[HSE06 (partly with r2SCAN force constants) + T-matrix and Boltzmann transport] ZB gallium arsenide, Au_Ga defect, charge -2, defect conc. 1E20 cm-3, w/o free-carrier scattering (remark: the same calculation in r2SCAN missed its lab check on dopants that give free carriers; the defect's scattering is probably a little low; from a small supercell, whose images affect the defect strongly): kL (T = 200 K) = 30.6 W/m-K, kL (T = 400 K) = 18.2 W/m-K, kL (T = 600 K) = 13.0 W/m-K
[r2SCAN + T-matrix and Boltzmann transport] wurtzite gallium nitride (#186), Au_Ga defect, charge state +1, 3 unpaired electrons, free-carrier scattering neglected, defect concentration 1 × 10²⁰ cm⁻³, directionally averaged (remark: this method missed its lab check on dopants that give free carriers; the defect's scattering is probably a little low; leaves out scattering by the defect's spin or reorientation): kL (T = 200 K) = 115 W/m-K, kL (T = 400 K) = 71.8 W/m-K, kL (T = 600 K) = 54.3 W/m-K
[PBEsol (partly with r2SCAN force constants) + T-matrix and Boltzmann transport] beta-silicon nitride (#176), H_N defect, 1 × 10²⁰ cm⁻³ uncharged defects, N sublattice (2c, on the C3 axis), H displaced from the ideal site on relaxation, orientation-averaged (remark: the same calculation in r2SCAN missed its lab check; this method makes the pure crystal's conductivity far too high; rough, as an atom is too loosely held to be harmonic): kL (T = 200 K) = 80.6 W/m-K, kL (T = 400 K) = 51.7 W/m-K, kL (T = 600 K) = 38.3 W/m-K
[HSE06 (partly with r2SCAN force constants) + T-matrix and Boltzmann transport] monoclinic zirconium dioxide, B_Zr defect, charge state -1, off-site B (interstitial–vacancy-like), free-carrier scattering neglected, defect concentration 1×10²⁰ cm⁻³, directionally averaged (remark: the same calculation in r2SCAN missed its lab check on dopants that give free carriers; the defect's scattering is probably a little low; the host's anharmonic force constants fit less well than usual): kL (T = 200 K) = 12.6 W/m-K, kL (T = 400 K) = 6.96 W/m-K, kL (T = 600 K) = 5.07 W/m-K